Computed values

When a surface N atom (bonded to 2 H and Si, and to Hf of the adsorbate; donating an H bond to N; level with the adsorbate-free surface's top heavy atom) beside intact adsorbed Hf(OEt)4 on β-Si3N4 (0001) with surface densities of 6.0 nm⁻² for NH2 and 6.0 nm⁻² for NH (coverage 0.67 per nm²) is calculated with r2SCAN ΔSCF on r2SCAN+rVV10 geometries (remark: its lab check passed, but had no case like this), the N 1s binding energy (referenced to the vacuum level of the adsorbate-free surface, calibrated to one measured line) is 402.41 eV, the N 1s binding energy shift relative to the substrate peak is 1.99 eV, the N 1s XPS shift due to initial-state effects, measured from the substrate's own peak is 1.29 eV and the relaxation contribution to the N 1s chemical shift with respect to the substrate peak is 0.70 eV.

We ran r2SCAN on r2SCAN+rVV10 geometries on a surface O atom (bonded to 2 Al, and to Ti of the adsorbate; level with the adsorbate-free surface's top heavy atom) beside the adsorbed product of the step O-H* + Ti(OiPr)4 → O-Ti(OiPr)3* + iPrOH on hydroxyl-terminated α-Al2O3(0001) at a bridging OH coverage of 15.3 nm⁻² (coverage 0.73 per nm²) (remark: the product may have lower forms) and found that its ground-state Bader charge of O is -1.42 e and its O Bader charge (core-hole state, incl. hole charge) is -0.86 e.

We ran optB88-vdW//rev-vdW-DF2 on the reaction Al(EtCp)I* → Al(EtCp)* + I* on Al/Co-terminated CoAl(110) (remark: the same calculation in rev-vdW-DF2 missed its lab check; an earlier saddle may be higher) and found that its Ea from the adsorbed reactant is 0.53 eV.

We ran r2SCAN meta-GGA on a Zn atom (bonded to 4 O; 2.41 Å from the defect) at interstitial H (charge +1; as a hydroxyl; nearest metals Zn at 2.4 Å, Zn at 2.4 Å, In at 2.7 Å, In at 2.7 Å and In at 2.7 Å) in amorphous InGaZnO4 of low density (5.24 g/cm³) (remark: such values missed their lab check; a learned potential made the glass) and found that its C_Q(⁶⁷Zn) is 18.9 MHz and its asymmetry parameter of the nuclear quadrupole interaction is 0.76.